We ran DFT-r2SCAN on BrCdPZn in No. 24 and found that its net magnetic moment μ is 0.00 μB/atom.

When calcium thiosilicate (Ca₂SiS₄) in No. 4 is calculated with DFT-r2SCAN, the net magnetic moment μ is 0.00 μB/atom.

When NdO₁₀Pa₄ in No. 166 is calculated with DFT-r2SCAN (remark: 4f moments left out; the magnetic order is undecided), the net magnetic moment μ is 0.20 μB/atom.

We ran DFT-HSE06 on O₄₇Pb₁₆PtZr₁₆ in No. 1 and found that its net magnetic moment μ is 0.00 μB/atom.

When HfN₄OTa₂ in No. 63 is calculated with DFT-HSE06, the net magnetic moment μ is 0.00 μB/atom.

When Li₈O₆Th in No. 148 is calculated with DFT-r2SCAN, the net magnetic moment μ is 0.00 μB/atom.

When MgMo2Si2 in P4/mbm is calculated with DFT-r2SCAN, the net magnetic moment μ is 0.00 μB/atom.

When LaPt₅ in No. 191 is calculated with DFT-r2SCAN, the net magnetic moment μ is 0.00 μB/atom.